LAK ΔSCF on r2SCAN geometries run on amorphous InGaZnO4, Zn atom (neighbours O at 1.88, 1.91, 1.98 and 2.22 Å; nearest metal Zn at 2.93 Å; 3.91 Å from the defect) at interstitial H (charge +1; as a hydroxyl; nearest metals Zn at 2.5 Å, Ga at 2.5 Å, In at 2.6 Å, Zn at 2.6 Å and In at 2.9 Å) (remark: not checked against measurements; a learned potential made the glass; includes a lasting rearrangement of the glass; without the cell's charged background, about 0.2 eV higher per unit of positive charge) finished: zinc 2p core-level binding energy minus its mean value in the film without defects = -0.07 eV
r2SCAN ΔSCF run on a-In-Zn-O (cation ratio In:Zn = 1:3), Zn atom (neighbours O at 1.93, 1.94 and 2.04 Å; H at 1.59 Å; nearest metal Zn at 2.64 Å; 1.59 Å from the defect) at an O vacancy holding two H (charge 0; as two H on metals; the missing O was bonded to 2 In and 2 Zn; nearest metals Zn at 1.9 Å, Zn at 2.3 Å, In at 2.4 Å, In at 2.6 Å and Zn at 2.7 Å) (remark: not checked against measurements; a learned potential made the glass; includes a lasting rearrangement of the glass) finished: zinc 2p core-level binding energy minus its mean value in the film without defects = 0.18 eV
r2SCAN ΔSCF run on wurtzite ZnO (P63mc), Ag on Zn's site next to interstitial Zn, charge +1, atom: Zn with 4 O at 1.88 to 2.07 Å, 1 Ag at 2.40 Å and 3 Zn at 2.61 to 2.70 Å, part of the defect (remark: such values missed their lab check, which had only other elements) finished: Zn 2p core-level binding energy shift from the defect-free crystal = 1.13 eV, Zn 2p BE shift due to initial-state effects, relative to the perfect lattice = 1.43 eV, ΔEB(Zn 2p) due to final-state effects (vs. the pristine host) = -0.30 eV
HSE06 ΔSCF on r2SCAN geometries run on amorphous 1:1:4 indium-gallium-zinc oxide, Zn atom (with a share of the trapped electrons; neighbours O at 1.89, 2.02 and 2.06 Å; nearest metal Ga at 2.35 Å; 2.35 Å from the defect) at interstitial H (charge -1; as a hydroxyl; nearest metals Zn at 2.3 Å, In at 2.6 Å, Ga at 2.7 Å, In at 2.8 Å and Ga at 2.8 Å) (remark: not checked against measurements; a learned potential made the glass; it may ionize in a larger cell; metals trap two of the electrons, and in HSE06 such forms are almost never as stable as charge +1; without the cell's charged background, about 0.2 eV higher per unit of positive charge) finished: zinc 2p core-level binding energy minus its mean value in the film without defects = -0.18 eV
r2SCAN ΔSCF run on amorphous 1:2:1 indium-gallium-zinc oxide, Zn atom (neighbours O at 1.92, 1.94 and 2.01 Å; H at 1.67 Å; nearest metal Zn at 2.98 Å; 1.67 Å from the defect) at interstitial H (charge -1; as H on metal; nearest metals Zn at 1.7 Å, Ga at 1.9 Å, Zn at 2.6 Å, Ga at 2.9 Å and In at 3.0 Å) (remark: not checked against measurements; a learned potential made the glass; usually not the lowest form at this charge; includes a lasting rearrangement of the glass; without the cell's charged background, about 0.2 eV higher per unit of positive charge) finished: zinc 2p core-level binding energy minus its mean value in the film without defects = -0.33 eV